- Ba4LaRu3O12 (R-3m), iridium atom occupying a ruthenium lattice site (Ir(Ru)) (site 1 of 2), 1 in 6: GGA-PBEsol (remark: not the ground state) energy of substitution 0.72 eV
- CuBC4N4 (P-43m), niobium atom occupying a copper lattice site (Nb(Cu)), 1 in 4: rMS-RPBEl (remark: doubtful: it includes the strain energy of another functional's geometry) energy of substitution 1.17 eV
- ZrGaAl2 (I4/mmm), zinc atom occupying a gallium lattice site (Zn(Ga)), 1 in 9: r²SCAN (remark: doubtful) energy of substitution 0.72 eV
- orthorhombic SiAs2 (Pbam), In substituting for Si (site 1 of 2), 1 in 16: rVV10 energy of substitution 0.79 eV
- Y5Sc4In4 (P-1), hafnium atom occupying a scandium lattice site (Hf(Sc)), 1 in 8: r2SCAN+SOC (remark: doubtful: it includes the strain energy of another functional's geometry) energy of substitution 0.46 eV
- L12 TiRh3, scandium atom occupying a titanium lattice site (Sc(Ti)), 1 in 8: PET-OMat-S (machine-learned potential) energy of substitution 0.15 eV
- Al4Zr2C5 (R-3m), manganese atom occupying an aluminum lattice site (Mn(Al)) (site 1 of 2), 1 in 12: HSE06 (remark: doubtful: it includes the strain energy of another functional's geometry) energy of substitution 1.78 eV
- EuRhAl4Si2 (P4/mmm), Ru substituting for Rh, 1 in 4: HSE06 (remark: doubtful: it includes the strain energy of another functional's geometry) energy of substitution 0.94 eV
- ZrS (P4/nmm), magnesium atom occupying a zirconium lattice site (Mg(Zr)), 1 in 16: r2SCAN+SOC (remark: doubtful) energy of substitution 0.62 eV
- MoSn3S4Te4 (Cm), bismuth atom occupying a tellurium lattice site (Bi(Te)) (4-fold site), 1 in 8: GGA-PBEsol energy of substitution 0.36 eV
- TlBr2I (P63/mmc), tellurium atom occupying an iodine lattice site (Te(I)), 1 in 8: LDA energy of substitution 1.24 eV
- CaZnO2 (Pnma), silver atom occupying a calcium lattice site (Ag(Ca)), 1 in 8: SevenNet-0 (machine-learned potential) energy of substitution 6.13 eV